First-principles data

| crystal | system | functional | remark | CTL (+2/+1) relative to the m-HfO2 VBM [eV] | CTL (+1/0) relative to the m-HfO2 VBM [eV] |
|---|---|---|---|---|---|
| Mg on Hf's site near the interface of monoclinic HfO2(001) on amorphous SiO2 | in monoclinic HfO2, 1.2 Å from interface 2, at a 7-O coordinated site | HISS | one site in one model; a metastable level in HSE06; involves a charge at which the stack's own anions bond to each other; the same calculation in HSE06 missed its lab check | 2.06 | 1.78 |